DFT results

* cubic Ba$_2$HfZrO$_6$ (Fm-3m), +1% biaxial strain in the (001) plane, other dimensions held: PET-OMat-S (machine-learned potential) strain-induced change in total energy 3.440 meV/atom, average in-plane normal stress (+ tensile, − compressive) 3.558 GPa